When an O atom (bonded to 2 In and 2 Zn at 1.89 to 2.19 Å) in low-density amorphous structure of InGaZnO4 at 5.24 grams per cubic centimetre (undefected host, quenched structure no. 8) is calculated with r²SCAN (remark: such values missed their lab check; a learned potential made the glass; the sign means little, as η is near 1), the ¹⁷O quadrupolar coupling constant C_Q is 1.59 MHz and the asymmetry η_Q of the quadrupole coupling tensor is 0.94.